DFT results

We ran PBEsol on HSE06 geometries on the O–Si complex (O_N–Si_Al) in 2H-AlN (charge +1, spin 1/2, about Cs symmetry, nucleus: N with 1 Si at 1.78 Å and 3 Al at 1.92 to 1.95 Å, 1.78 Å from the atom with the most spin, mean of 2 alike) (remark: this charge is never the stable one) and found that its isotropic ¹⁴N hyperfine coupling a is 22.3 MHz, its axial ¹⁴N hyperfine coupling b (A∥ = a + 2b) is 2.65 MHz, its quadrupole coupling eQVzz/h of ¹⁴N is 0.98 MHz and its net spin on the atom (in its Voronoi cell) is 0.059 electrons. We ran DD-PBE0 on HSE06 geometries on Mo replacing Ga (Mo_Ga) in wurtzite GaN (P63mc) (charge +1, spin 1, about C3v symmetry, nucleus: N with 4 Ga at 1.93 to 1.96 Å, 4.49 Å from the atom with the most spin, mean of 6 alike) and found that its isotropic ¹⁴N hyperfine coupling a is 0.50 MHz, its axial ¹⁴N hyperfine coupling b (A∥ = a + 2b) is 0.10 MHz, its quadrupole coupling eQVzz/h of ¹⁴N is -0.07 MHz and its net spin on the atom (in its Voronoi cell) is 0.003 electrons.